When IrO9V3 (P-31c) is calculated with r²SCAN, the magnetic moment per atom is 0.00 μB per atom.
When Nb2RhSe2Ta4 (I4/mmm) is calculated with rev-vdW-DF2, the E_form is -0.37 eV/atom.
When AlBe4Ir (F-43m) is calculated with r²SCAN, the density is 7.50 g/cc, the energy above the lowest-energy combination of other phases is -179 meV atom⁻¹ and the cohesive energy is 4.95 eV/atom.
We ran HSE06+D3 on Cs4MgGa2As4 (I222) and found that its calculated direct gap Eg^dir is 1.44 eV, its calculated electronic band gap Eg with SOC included is 1.25 eV, its density is 5.04 g/cc and its energy above the lowest-energy combination of other phases is 44 meV atom⁻¹.
When Cu3IrMg2 (R-3m) is calculated with r²SCAN, the mean atomic volume is 14.5 Å^3/atom.
We ran r2SCAN+rVV10 on LaInSb (P4/nmm) and found that its shear modulus of elasticity is 22 GPa and its E is 58 GPa.
We ran HSE06 on Ca2AlTaO6 (R3) and found that its calculated E_gap is 6.14 eV.
We ran r2SCAN+D4 on AgTe4ThY (P21/m) and found that its mean atomic volume is 34.8 Å^3/atom.
We ran PBE0 on Ca18Mg5O24Pt (P-1) (remark: with spin-orbit coupling) and found that its energy above the lowest-energy combination of other phases is 106 meV atom⁻¹.
When a (010) slab of Ba2Hf2O14SSeSn2Sr6 (C2) is calculated with r²SCAN, the surface energy is 1.06 J/m2.
We ran r²SCAN on BaY5O8 (Pmn21) (remark: the magnetic order is undecided) and found that its magnetic moment per atom is 0.07 μB per atom.
When a (10-14) slab of CuSbY (P63/mmc) is calculated with r²SCAN, the surface energy is 1.01 J/m2.
We ran r2SCAN+D4 on Bi2OS2 (P4/nmm) and found that its magnetic moment per atom is 0.00 μB per atom.
When Cu6Mg3Zn4Al4Se16 (P1) is calculated with r²SCAN, the bulk modulus B0 is 64 GPa.
When Cd2Rh2O7 (Fd-3m) is calculated with r²SCAN, the largest atomic magnetic moment is 0.71 μ_B, the saturation magnetic polarisation Js is 0.32 T, the unsigned degree of spin polarisation at EF is 41 % and the ferromagnetic stabilization energy relative to the lowest competing magnetic order is 12 meV per magnetic atom.
When FRb (P63/mmc) is calculated with r2SCAN+rVV10, the density is 4.00 g/cc, the energy above the lowest-energy combination of other phases is 10 meV atom⁻¹ and the cohesive energy is 3.77 eV/atom. In experiments on FRb (Fm-3m), the cohesive energy is 717 kJ/mol (heats of formation). In experiments on FRb (NaCl structure, Fm-3m), the density is 3.8665 g/cm³.